Pb₅TeO₈ (space group P2₁/c) by r²SCAN with the gap of HSE06, with independent particles → film's extinction coefficient k at 532 nm 0.00, film's refractive index n at 532 nm 2.37
Al₃YN₄ (space group Cm) by r²SCAN with the gap of HSE06, with independent particles → film's extinction coefficient k at 532 nm 0.00, film's refractive index n at 532 nm 2.25
Bi₄CaO₉ (space group P2/c) by r²SCAN with the gap of HSE06, with independent particles → film's extinction coefficient k at 532 nm 0.00, film's refractive index n at 532 nm 2.54
orthorhombic CaTiO3 (space group Pnma) by r²SCAN with the gap of HSE06, with independent particles → film's extinction coefficient k at 532 nm 0.00, film's refractive index n at 532 nm 2.34
LaBN₂ (space group P1̄) by r²SCAN with the gap of HSE06, with independent particles → film's extinction coefficient k at 532 nm 0.00, film's refractive index n at 532 nm 2.53